Calculated properties

A (110) slab of fcc cobalt (6.1 Å film) was studied in GGA-PBEsol, where its magnetization M equals 1.69 Bohr magnetons per atom.